At the PBEsol level, the (100) surface of UCu2Si2 [I4/mmm] (5.8 Å film) (remark: doubtful: the result may have an error that comes from the set-up or the analysis) shows a largest spin moment on one atom of 2.218 μB.